{"compound": "trigonal CsLaFeZr₆Cl₁₈", "space_group": "P-31c, No. 163", "method": "r²SCAN with spin–orbit coupling", "valence-band spin splitting [meV]": 0.00, "k-linear spin-splitting coefficient of the valence band [eV Å]": 0.00, "CB spin splitting [meV]": 0.00, "spin-splitting coefficient α for conduction electrons [eV Å]": 0.00}
{"compound": "triclinic SrAs₂S₄", "space_group": "P1, No. 1", "method": "r²SCAN with spin–orbit coupling", "valence-band spin splitting [meV]": 21, "CB spin splitting [meV]": 19}
{"compound": "orthorhombic C₄H₅BrN₂S", "space_group": "Pca2₁, No. 29", "method": "r²SCAN with spin–orbit coupling", "valence-band spin splitting [meV]": 15, "k-linear spin-splitting coefficient of the valence band [eV Å]": 0.12, "CB spin splitting [meV]": 1}
{"compound": "RbInIBr", "space_group": "P4/mmm", "method": "r²SCAN with spin–orbit coupling", "valence-band spin splitting [meV]": 0.00, "k-linear spin-splitting coefficient of the valence band [eV Å]": 0.00, "CB spin splitting [meV]": 0.00, "spin-splitting coefficient α for conduction electrons [eV Å]": 0.00}
{"compound": "tetragonal Ga₂PoSe₄", "space_group": "I4/m, No. 87", "method": "r²SCAN with spin–orbit coupling", "valence-band spin splitting [meV]": 0.00, "k-linear spin-splitting coefficient of the valence band [eV Å]": 0.00, "CB spin splitting [meV]": 0.00, "spin-splitting coefficient α for conduction electrons [eV Å]": 0.00}
{"compound": "monoclinic ordered K₀.₅Na₀.₅NbO₃", "space_group": "Pm, No. 6", "method": "r²SCAN with spin–orbit coupling", "valence-band spin splitting [meV]": 0.00, "CB spin splitting [meV]": 0.00}
{"compound": "monoclinic UO(P₂O₇)", "space_group": "C2/m, No. 12", "method": "r²SCAN with spin–orbit coupling", "valence-band spin splitting [meV]": 0.00, "k-linear spin-splitting coefficient of the valence band [eV Å]": 0.00, "CB spin splitting [meV]": 0.00, "spin-splitting coefficient α for conduction electrons [eV Å]": 0.00}
{"compound": "rhombohedral ordered Cs₀.₂Rb₀.₈I", "space_group": "R-3m, No. 166", "method": "r²SCAN with spin–orbit coupling", "valence-band spin splitting [meV]": 0.00, "k-linear spin-splitting coefficient of the valence band [eV Å]": 0.00, "CB spin splitting [meV]": 0.00, "spin-splitting coefficient α for conduction electrons [eV Å]": 0.00}
{"compound": "Na3AsSe3", "space_group": "P213", "method": "r²SCAN with spin–orbit coupling", "valence-band spin splitting [meV]": 61, "CB spin splitting [meV]": 13}
{"compound": "triclinic C₆H₈AgIN₂", "space_group": "P-1, No. 2", "method": "r²SCAN with spin–orbit coupling", "valence-band spin splitting [meV]": 0.00, "k-linear spin-splitting coefficient of the valence band [eV Å]": 0.00, "CB spin splitting [meV]": 0.00, "spin-splitting coefficient α for conduction electrons [eV Å]": 0.00}
{"compound": "orthorhombic Rb₂MgSn", "space_group": "Cmcm, No. 63", "method": "r²SCAN with spin–orbit coupling", "valence-band spin splitting [meV]": 0.00, "k-linear spin-splitting coefficient of the valence band [eV Å]": 0.00, "CB spin splitting [meV]": 0.00, "spin-splitting coefficient α for conduction electrons [eV Å]": 0.00}
{"compound": "monoclinic La₈Ga₂Ti₂O₁₉", "space_group": "Pm, No. 6", "method": "r²SCAN with spin–orbit coupling", "valence-band spin splitting [meV]": 27, "CB spin splitting [meV]": 0.00}
{"compound": "orthorhombic Zn₂NBr", "space_group": "Pnma, No. 62", "method": "r²SCAN with spin–orbit coupling", "valence-band spin splitting [meV]": 0.00, "k-linear spin-splitting coefficient of the valence band [eV Å]": 0.00, "CB spin splitting [meV]": 0.00, "spin-splitting coefficient α for conduction electrons [eV Å]": 0.00}
{"compound": "TlAlP2S7", "space_group": "C2", "method": "r²SCAN with spin–orbit coupling", "valence-band spin splitting [meV]": 0.00, "k-linear spin-splitting coefficient of the valence band [eV Å]": 0.08, "CB spin splitting [meV]": 40, "spin-splitting coefficient α for conduction electrons [eV Å]": 0.42}
{"compound": "triclinic C₁₆H₂₂N₁₀O₁₀", "space_group": "P-1, No. 2", "method": "r²SCAN with spin–orbit coupling", "valence-band spin splitting [meV]": 0.00, "k-linear spin-splitting coefficient of the valence band [eV Å]": 0.00, "CB spin splitting [meV]": 0.00, "spin-splitting coefficient α for conduction electrons [eV Å]": 0.00}
{"compound": "cubic Na₆ZnBr₆Cl₂", "space_group": "Fm-3m, No. 225", "method": "r²SCAN with spin–orbit coupling", "valence-band spin splitting [meV]": 0.00, "k-linear spin-splitting coefficient of the valence band [eV Å]": 0.00, "CB spin splitting [meV]": 0.00, "spin-splitting coefficient α for conduction electrons [eV Å]": 0.00}
{"compound": "Rb3Bi2ScS6", "space_group": "C2/m", "method": "r²SCAN with spin–orbit coupling", "valence-band spin splitting [meV]": 0.00, "k-linear spin-splitting coefficient of the valence band [eV Å]": 0.00, "CB spin splitting [meV]": 0.00, "spin-splitting coefficient α for conduction electrons [eV Å]": 0.00}
{"compound": "tetragonal LuBi₂O₄Br", "space_group": "P4/mmm, No. 123", "method": "r²SCAN with spin–orbit coupling", "valence-band spin splitting [meV]": 0.00, "k-linear spin-splitting coefficient of the valence band [eV Å]": 0.00, "CB spin splitting [meV]": 0.00, "spin-splitting coefficient α for conduction electrons [eV Å]": 0.00}
{"compound": "orthorhombic bismuth antimonate (BiSbO₄)", "space_group": "Cmcm, No. 63", "method": "r²SCAN with spin–orbit coupling", "valence-band spin splitting [meV]": 0.00, "k-linear spin-splitting coefficient of the valence band [eV Å]": 0.00, "CB spin splitting [meV]": 0.00, "spin-splitting coefficient α for conduction electrons [eV Å]": 0.00}
{"compound": "γ-Na2BeF4", "space_group": "Pnma", "method": "r²SCAN with spin–orbit coupling", "valence-band spin splitting [meV]": 0.00, "k-linear spin-splitting coefficient of the valence band [eV Å]": 0.00, "CB spin splitting [meV]": 0.00, "spin-splitting coefficient α for conduction electrons [eV Å]": 0.00}
{"compound": "C22H18Cl2N2Pd", "space_group": "P-1", "method": "r²SCAN with spin–orbit coupling", "valence-band spin splitting [meV]": 0.00, "k-linear spin-splitting coefficient of the valence band [eV Å]": 0.00, "CB spin splitting [meV]": 0.00, "spin-splitting coefficient α for conduction electrons [eV Å]": 0.00}
{"compound": "triclinic C₁₀H₇ClN₄", "space_group": "P-1, No. 2", "method": "r²SCAN with spin–orbit coupling", "valence-band spin splitting [meV]": 0.00, "k-linear spin-splitting coefficient of the valence band [eV Å]": 0.00, "CB spin splitting [meV]": 0.00, "spin-splitting coefficient α for conduction electrons [eV Å]": 0.00}
{"compound": "triclinic C₂₄H₂₆N₄", "space_group": "P-1, No. 2", "method": "r²SCAN with spin–orbit coupling", "valence-band spin splitting [meV]": 0.00, "k-linear spin-splitting coefficient of the valence band [eV Å]": 0.00, "CB spin splitting [meV]": 0.00, "spin-splitting coefficient α for conduction electrons [eV Å]": 0.00}
{"compound": "monoclinic LiBa₂LaTe₄", "space_group": "P2/m, No. 10", "method": "r²SCAN with spin–orbit coupling", "valence-band spin splitting [meV]": 0.00, "k-linear spin-splitting coefficient of the valence band [eV Å]": 0.00, "CB spin splitting [meV]": 0.00, "spin-splitting coefficient α for conduction electrons [eV Å]": 0.00}